First-principles data

Silicon on the carbon site paired with a magnesium dopant on a silicon site in 4H-carborundum (C(k) and Si(k) sites, spin moment 2 μB in the +2 charge state and 1 μB in the +1 charge state, with the +1 state in a metastable geometry) was studied in HISS (remark: one charge is never the lowest (negative U); it has rearranged away from the named sites; this method missed its lab check), where its double donor level (2+/1+) above E<sub>v</sub> equals 2.37 eV and its double donor level (2+/1+) below E<sub>c</sub> equals 1.31 eV.

A scandium dopant on a hafnium site paired with a nitrogen dopant on an oxygen site in monoclinic hafnium dioxide (energetically preferred configuration in each charge state) was studied in DFT-HSE06 (remark: the pair may not be bound; its two charges lie on unlike sites or axes; not checked against measurements), where its transition level (1+/2−) above E<sub>v</sub> equals 2.14 eV, its pressure coefficient of ε(+1/-2) − E<sub>V</sub> equals 5 meV/GPa and its pressure derivative of the (+1/-2) level depth below the conduction-band minimum equals -4 meV/GPa.

Within DFT-r2SCAN, a titanium dopant on a hafnium site paired with a nitrogen dopant on an oxygen site in ordered Hf<sub>0.5</sub>Zr<sub>0.5</sub>O<sub>2</sub> (Pc) (atomically ordered alloy, global-minimum geometry for each charge state q) (remark: not checked against measurements) is found to have a transition level (3+/1+) above E<sub>v</sub> of 1.18 eV, a pressure coefficient of ε(+3/+1) − E<sub>V</sub> of -7 meV/GPa and a pressure derivative of the (+3/+1) level depth below the conduction-band minimum of 20 meV/GPa.